First-principles data

HfTe3O8 in No. 206 by r2SCAN (remark: has imaginary modes; without LO-TO splitting) → highest-frequency Γ mode without LO–TO splitting 881 cm-1
LaTi3O7 in No. 11 by r2SCAN+U (remark: without LO-TO splitting) → highest-frequency Γ mode without LO–TO splitting 737 cm-1
Cu3VTe2Se2 in Cmm2 by r2SCAN (remark: without LO-TO splitting) → highest-frequency Γ mode without LO–TO splitting 340 cm-1
ZnSeO3·H2O in No. 14 by r2SCAN+rVV10 (remark: without LO-TO splitting) → highest-frequency Γ mode without LO–TO splitting 3551 cm-1
Pd(AsF6)2 in P-1 by r2SCAN+rVV10 (remark: without LO-TO splitting) → highest-frequency Γ mode without LO–TO splitting 767 cm-1
KGeON in No. 29 by r2SCAN (remark: without LO-TO splitting) → highest-frequency Γ mode without LO–TO splitting 846 cm-1
BaMoO3 in No. 8 by r2SCAN+U (remark: has imaginary modes; without LO-TO splitting) → highest-frequency Γ mode without LO–TO splitting 669 cm-1
KBiGeS4 in No. 14 by r2SCAN+rVV10 (remark: without LO-TO splitting) → highest-frequency Γ mode without LO–TO splitting 417 cm-1
RhSbP in No. 14 by r2SCAN (remark: without LO-TO splitting) → highest-frequency Γ mode without LO–TO splitting 426 cm-1
CaFeF5 in P21/c by r2SCAN+U (remark: without LO-TO splitting) → highest-frequency Γ mode without LO–TO splitting 620 cm-1
NiZr2S4 in Cm by r2SCAN (remark: without LO-TO splitting) → highest-frequency Γ mode without LO–TO splitting 374 cm-1
Cr2(PO4)Br in No. 14 by r2SCAN+U (remark: without LO-TO splitting) → highest-frequency Γ mode without LO–TO splitting 1221 cm-1